DFT results

We ran HSE06//r2SCAN+rVV10 on the removal of one surface atom as SiF2(g) on Si(100)-(2×1), with one H on each dimer atom, after adsorbing 5.1 HF per nm² (1.18 nm² cell) (remark: not checked against measurements; a rebuilt layer, which a real surface needn't reach; an upper bound) and found that its energy required for removal at the least strongly held site found, any ligands being taken from the surface is 1.94 eV. We ran HSE06-D3(BJ)//r2SCAN+rVV10 on a full inhibitor layer of (tert-butyl)(dimethylamino)dimethylsilane (bound by SiMe2(tBu)(NMe2) + H* → SiC6H15* + C2H7N) on amorphous HfO$_{2}$ film surface with an areal OH density of 6.7/nm² (1.19 nm² surface unit cell, packing density 1.7 molecules/nm²) (remark: r2SCAN+rVV10 missed its lab check on layers' densities and losses; one patch of a glass that a learned potential made; this layer may not form) and found that its mean ΔE$_{r}$ per molecule is -1.30 eV and its ΔE$_{rxn}$ for re-adsorbing the most weakly bound molecule is -1.44 eV. When the loss of one Cl atom from adsorbed AlHCl$_{2}$ to the Al/Sc-terminated Al$_{3}$Sc(111) surface, leaving AlHCl* and Cl* is calculated with RPBE//rev-vdW-DF2, the activation energy from the adsorbed reactant is 0.10 eV and the apparent activation barrier, referenced to the gas-phase reactant is -0.93 eV. When a 4-layer stack of MoS2 in AbA BcB CbC BaB stacking (sites lettered from the bottom, anions in capitals) is calculated with LDA (remark: not checked against measurements), the valence-band maximum (VBM) vs. vacuum above the slab is -5.532 eV and the conduction band edge with respect to the vacuum level above the slab is -4.678 eV. When an extra Zn atom in amorphous ZrO2 (mean over cells' lowest sites) is calculated with HSE06 on r2SCAN geometries (remark: not checked against measurements; a learned potential made the glass; charge or spin leaves the guest in some cells; a charge between them is left out, as it didn't stay on the guest), the transition level (+2/0) above E$_{v}$ is 4.19 eV. We ran r2SCAN-D4/SMD//B3LYP-D4 on aqueous germanium–hydrogen bond oxidation in the Ge(SiH$_{3}$)F$_{2}$–H cluster model of SiGe with HO$_{2}$⁻ as the oxidizing agent (3 extra explicit H2O, [etchant] = 1 M, multistep oxidation pathway) (remark: this method missed its lab check; ωB97M-V's barriers for Ge and SiGe are far above those from measured etch rates) and found that its free energy of activation ΔG$_{act}$ (25 °C, max. rise from reactants or any prior minimum, even off-path) is 73.5 kJ mol⁻¹ and its lg(k/s⁻¹) per bond from Eyring theory at 25 °C and c(etchant) = 1 mol/L is -0.1. When gaseous ZnMe(OCH2CF3) (name: methyl(2,2,2-trifluoroethoxo)zinc) is calculated with binary-encounter-Bethe (BEB) theory on Hartree-Fock orbitals with an ωB97M-V threshold (remark: not checked against measurements), the total ionization cross section at an incident electron energy of 12 eV is 0.244 Å², the total ionization cross section at an incident electron energy of 15 eV is 0.961 Å², the total ionization cross section at an incident electron energy of 20 eV is 2.88 Å², the total ionization cross section at an incident electron energy of 30 eV is 6.79 Å², the total ionization cross section at an incident electron energy of 50 eV is 11.0 Å² and the total ionization cross section at an incident electron energy of 70 eV is 12.6 Å². When an O atom (bonded to 1 In, 2 Ga and 1 Zn at 1.86 to 2.56 Å) in amorphous InGaZnO4 (cooled at 3 K/ps) (defect-free, quenched sample 3) is calculated with HSE06 on r2SCAN geometries (remark: such values missed their lab check; a learned potential made the glass), the ¹⁷O NMR quadrupolar coupling parameter C_Q is -3.35 MHz. When a single Ru impurity atom in fluorosilicate glass (FSG) (SiOF) with 7% F (charge state +3, averaged over the lowest-energy site in each cell) is calculated with r²SCAN (remark: this method missed its lab check; the glass is a bond-switching model), the first-neighbour distance of the Ru atom is 2.03 Å. We ran HSE06 on interstitial hydrogen in amorphous indium gallium zinc oxide (In:Ga:Zn = 2:1:3) (mean over 6 sites with 2 Zn around the site, Fermi level at the conduction band minimum, against ½H2) (remark: a learned potential made the glass; not checked against measurements) and found that its formation energy in charge state -1 (hydride configurations only for charge -1) is 1.17 eV. When the shifted (110) antiphase boundary in cadmium monosulfide [F-43m] (translation state displaced in-plane from the ideal structure, recurring with a period of 30 Å) is calculated with r²SCAN (remark: not checked against measurements; a shift away from the gap comes only from the repetition), the calculated band gap reduction is 0.058 eV, the ΔE$_{VBM}$ (E$_{VBM}$ minus that of the perfect crystal) is 0.105 eV and the conduction band offset relative to the perfect crystal (positive upward) is 0.047 eV. We ran rev-vdW-DF2 on the reaction Rh(Cp)* → Rh* + (Cp)* on Rh(111) (remark: this method missed its lab check; DFT didn't follow the whole path) and found that its activation energy from the adsorbed reactant is 0.71 eV. When the gas-phase reaction Si(OCH3)3(CH2CH2CH3) + Si(O)(OSiH3)3 → Si(OCH3)3(CH2CH2CH2) + Si(OH)(OSiH3)3 (second reactant: a molecular model of a non-bridging oxygen, which is an Si-O radical; surface modeled: silica) is calculated with transition-state theory with Eckart tunneling on PW6B95-D3(BJ)//ωB97X-D3(BJ) (remark: not checked against measurements; overstated, as the saddle lies below the reactants), the base-10 logarithm of the limiting high-pressure rate constant k$_{∞}$ in cm³ molecule⁻¹ s⁻¹ at 100 °C is -13.0, the base-10 logarithm of the limiting high-pressure rate constant k$_{∞}$ in cm³ molecule⁻¹ s⁻¹ at 200 °C is -14.0, the base-10 logarithm of the limiting high-pressure rate constant k$_{∞}$ in cm³ molecule⁻¹ s⁻¹ at 300 °C is -14.6 and the base-10 logarithm of the limiting high-pressure rate constant k$_{∞}$ in cm³ molecule⁻¹ s⁻¹ at 400 °C is -15.0. We ran r2SCAN+rVV10 on MoO2Cl2 adsorbed on a full inhibitor layer of butanethiol (bound by BuSH → C4H9S* + H*; 5.1 per nm²) on bare TiSi$_{2}$ (C54) (001) (cell footprint 1.57 nm²) (remark: the slab has a lower form) and found that its minimum interatomic distance between Mo of the adsorbed molecule and H of the inhibitor layer is 3.03 Å, its height of the precursor's Mo relative to the undisturbed layer's topmost non-H atom is 1.2 Å and its Q$_{Bader}$(adsorbate) is -0.38 e. We ran transition-state theory on HSE06-D3(BJ)//r2SCAN+rVV10 (no better than guessing on published processes) on the initial uptake of dichlorobis(cyclopentadienyl)hafnium with no inhibitor on amorphous WO$_{3}$ slab model of tungsten native oxide with 4.1 OH/nm² relative to an amorphous SiO$_{2}$ slab with 4.1 OH/nm² (under 10 Pa of precursor) (remark: r2SCAN+rVV10 missed its lab check on sticking probabilities; first steps on ideal surfaces, not a film's selectivity; one patch of a glass that a learned potential made; the reference surface relaxed to a lower form; the slab has a lower form; this approach missed its lab check on selectivity; uptake on SiO2 may be too low; uptake on oxidised W may be too low) and found that its log₁₀(r(oxidised W)/r(SiO$_{2}$)), T = 250 °C is 2.1. When cyclo[CH$_{2}$CH$_{2}$CH$_{2}$CH$_{2}$CH$_{2}$CH$_{2}$]* + * → cyclo[CH$_{2}$CH$_{2}$CH$_{2}$CH$_{2}$CH$_{2}$CH]* + H* over Ir(111) is calculated with rev-vdW-DF2, the r(C···H) of the scissile bond in the transition structure is 1.60 Å, the magnitude of the TS imaginary frequency with the slab atoms held fixed is 795 cm⁻¹, the Q$_{ads}$^TS (Bader, net) is 0.11 e and the ΔZPE‡ (forward) is -0.10 eV. We ran PBEsol on adsorbed O* on the (111) facet of copper [Fm-3m] (O in an hcp hollow at the {100}-microfaceted (A) step of unreconstructed (557), coordinated to 2 terrace Cu and 1 Cu at the base of the step, terrace width 12.4 Å, O spacing 7.6 Å along the step) and found that its Δz above the unrelaxed step-edge atoms is -0.87 Å, its Δx from the unrelaxed step edge (+x towards the lower terrace) is 3.04 Å and its d$_{min}$(O-Cu) is 1.87 Å. When the band of the symmetric Si-Cl stretch of Cl bonded to Si (mixed with the Si-Si stretch of SiH bonded to two Cl and Si; one mode per cell) at the reacting site after the step SiH2Cl2(g) → SiHCl2* + H* (at the two atoms of one dimer (bare Si and bare Si)) on clean Si0.75Ge0.25(001)-2×1 (2.4 nm² cell) is calculated with r2SCAN+rVV10 (remark: not checked against measurements; this method's intensities are noisy on Si and Ge, and weak ones by twofold or more; the product may have lower forms), the I$_{IR}$ per cell (E ⊥ surface) is 24 km/mol. When the vacancy–hydrogen complex ($\mathrm{V_{O}}$–$\mathrm{H_{i}}$) in rhombohedral lanthanum aluminium oxide (charge +1, C2 symmetry, atom: the defect's H, with 2 Al and 2 La as neighbours) is calculated with r²SCAN (remark: the H fills the vacancy), the Einstein wavenumber ν̃_E in the stiffest direction with the remaining atoms held fixed is 1150 cm⁻¹, the Einstein wavenumber along the intermediate principal axis (all other atoms fixed) is 989 cm⁻¹ and the Einstein wavenumber along the softest principal axis (all other atoms fixed) is 939 cm⁻¹. We ran DD-PBE0 on HSE06 geometries on lithium incorporated on the gallium sublattice in gallium mononitride (charge 0, spin 1, about Cs symmetry, nucleus: Ga with 4 N at 1.91 to 1.96 Å, 3.84 Å from the atom with the most spin, mean of 2 alike) (remark: the isotropic part lacks core polarization) and found that its isotropic hf interaction constant a of ⁶⁹Ga is -7.29 MHz and its Ga-69 dipolar hyperfine constant A$_{dip}$ (A∥ = A$_{iso}$ + 2A_dip) is 0.79 MHz. We ran HSE06 on V_O with 2 N substituting for 2 adjacent O, near the amorphous Al$_{2}$O$_{3}$/amorphous InGaZn$_{4}$O$_{7}$ interface (z = 0.2 Å into amorphous Al$_{2}$O$_{3}$, with z = 0 at interface 1) (remark: one site in one model; shallow levels aren't counted; includes a wider rearrangement of the stack) and found that its thermodynamically stable charge state with E$_{F}$ at the valence band maximum of amorphous InGaZn$_{4}$O$_{7}$ is 4 e and its most stable charge state when E$_{F}$ lies at the CBM of a-InGaZn$_{4}$O$_{7}$ is 0.00 e. We ran LAK on r2SCAN geometries on the F-43m GaAs host with nitrogen incorporated at 1.56% of the arsenic lattice positions (3.4×10²⁰ cm⁻³) (periodically repeated neutral dopants, lattice constants fixed at the undoped r2SCAN values, no SOC) (remark: not checked against measurements) and found that its height of the L valley above the bottom of the conduction band in the pure host is 0.271 eV. When ZrO$_{2}$:Ca (Pca2₁, 3.12% cation-site substitution, 1.56% of O sites vacant for charge balance) (polar-phase (111) in-plane lattice, ε$_{∥}$ = +3%, this phase in its lowest-energy epitaxial orientation, single quasirandom Zr$_{31}$CaO$_{63}$ supercell) is calculated with PBEsol (remark: not checked against measurements), the energy above the polar Pca2_1 film is 0.0 meV per formula unit. We ran HSE06 on r2SCAN geometries on an O atom (bonded to 1 Ga and 3 Zn; 3.44 Å from the defect) at an O vacancy (charge 0; the missing O was bonded to 4 Zn; nearest metals Zn at 1.7 Å, Zn at 1.9 Å, Zn at 1.9 Å, Zn at 3.0 Å and In at 3.4 Å) in amorphous phase of In-Ga-Zn-O with 1:1:4 cation stoichiometry (remark: such values missed their lab check; a learned potential made the glass) and found that its ¹⁷O NMR quadrupolar coupling parameter C_Q is 3.47 MHz.